Computed values

Crystal; Space group; Theory; Formation energy [eV/atom]
Ta7Nb2Te; P21/c; r2SCAN; -0.06